Calculated properties

crystal & symmetry & system & method & mean isomer shift against InSb [mm/s] \\
\hline
calcium rhodium iridium antimonide Ca$_{2}$Rh$_{3}$IrSb$_{4}$ & P$\bar{4}$m2 & Mössbauer hyperfine parameters of 121Sb & DFT (r2SCAN) & 1.77 \\
hafnium molybdenum antimonide HfMoSb$_{4}$ & Cm & Mössbauer hyperfine parameters of 121Sb & DFT (r2SCAN) & -0.01 \\
barium silver bismuth antimonide Ba$_{2}$Ag$_{3}$BiSb$_{4}$ & P$\bar{4}$m2 & Mössbauer hyperfine parameters of 121Sb & r2SCAN+rVV10 & -0.73 \\
lanthanum rhodium tin antimonide La$_{2}$Rh$_{4}$SnSb$_{3}$ & P$\bar{4}$m2 & Mössbauer hyperfine parameters of 121Sb & DFT (r2SCAN) & 2.05 \\